DFT results

1. InGaZnO4 with an amorphous structure, O atom (bonded to 2 In and 1 Ga; 3.40 Å from the defect) at an O vacancy holding one H (charge +1; as H on metal; the missing O was bonded to 1 In and 2 Ga; nearest metals Ga at 1.9 Å, Ga at 2.1 Å, In at 2.3 Å, Zn at 2.8 Å and Zn at 3.1 Å): r2SCAN (remark: such values missed their lab check; a learned potential made the glass; includes a lasting rearrangement of the glass) ¹⁷O QCC (C_Q) 4.35 MHz, EFG asymmetry parameter η 0.57